Computed values

Compound  Space group  Case  lab value  Functional  Remark  Surface energy per unit area [J m⁻²]
(112̄0) PTaC₂ surface  R3m  9.1 Å slab  -  PET-OMAD-S (machine-learned potential)  doubtful: the cells may differ in a second way, such as a distortion that only some of them made, so their differences needn't come from the stated change  1.77
(112̄0) Ga₂AlP₂As surface  P3m1  5.9 Å slab  -  DFT-PBEsol  -  0.89
HfO₂ (hafnium(IV) oxide)  P4₂/nmc  (100) facet, 3.6 Å slab  -  DFT-r2SCAN  doubtful: it includes the strain energy of another functional's geometry  1.14
NaI (sodium iodide)  Fm3̄m  (110) facet, 11.3 Å slab  -  DFT-r2SCAN  -  0.24
InAl3P4  P3m1  (11-20) surface, 4.0 Å film  -  PET-OMAD-S (machine-learned potential)  -  0.74
Ta (elemental tantalum)  Pm3̄n  (001) facet, 8.5 Å slab  Ta (bcc, Im-3m): mean surface energy = 2.9 J/m² (value for 0 K)  EAM (force field)  -  1.89
(100) Ti₂PtPdSi₂ surface  Pmn2₁  7.6 Å slab  -  DFT-PBE  -  2.20
(112̄0) ordered Hf₀.₅Ti₀.₅Sb₀.₅P₀.₅ surface  P6₃mc  5.6 Å slab  -  PET-OMat-S (machine-learned potential)  -  1.42
(100) ordered Zr₀.₅Ti₀.₅Si surface  Pmn2₁  5.6 Å slab  -  PET-OMAD-S (machine-learned potential)  -  2.02
Li₂SiO₃ (dilithium metasilicate)  Cmc2₁  (110) facet, 9.2 Å slab  -  rigid-ion Morse (force field)  -  1.83
Ga4AlN3P2  R3m  (11-20) surface, 6.8 Å film  -  DFT-PBEsol  -  0.66
RhIrO4  Cmmm  (010) surface, 6.4 Å film  -  DFT-PBEsol  -  1.30
ZrTi2C  P63/mmc  (11-20) surface, 6.1 Å film  -  PET-OMAD-S (machine-learned potential)  -  2.39
(001) rock-salt magnesium monoxide surface  -  12.5 Å slab  surface energy = 1.15 J/m² (rock-salt, (001) face)  rigid-ion Morse (force field)  -  1.11
(110) HfW surface  Pm3̄m  9.3 Å slab  -  DFT (LDA)  doubtful: it includes the strain energy of another functional's geometry  2.36
TiRuGe  P4/nmm  (001) surface, 18.2 Å film  -  DFT-PBE  doubtful: it includes the strain energy of another functional's geometry  0.89
(010) In₂AlAs₂Sb surface  Imm2  8.6 Å slab  -  PET-OMat-S (machine-learned potential)  -  0.48
(112̄0) LaAgO₂ surface  P6₃/mmc  9.6 Å slab  -  DFT-r2SCAN  doubtful: it includes the strain energy of another functional's geometry  0.78
(100) NiFe surface  C2/m  12.4 Å slab  -  SevenNet-0 (machine-learned potential)  -  1.76
NaHS  P21/m  (110) surface, 8.7 Å film  -  r²SCAN+D4  doubtful: it includes the strain energy of another functional's geometry  0.22
wurtzite InSb  P63mc  (10-10) surface, 4.0 Å film  -  PW91  doubtful: it includes the strain energy of another functional's geometry  0.31
(001) rutile germanium(IV) oxide surface  -  5.8 Å slab  -  DFT-PBEsol  doubtful  1.34
(100) ordered Sn₀.₅Si₀.₅O₂ surface  P4̄2₁m  6.8 Å slab  -  DFT (LDA)  doubtful: it includes the strain energy of another functional's geometry  1.46
MnP-type PdGe  Pnma  (010) surface, 3.6 Å film  -  DFT-PBEsol  -  1.16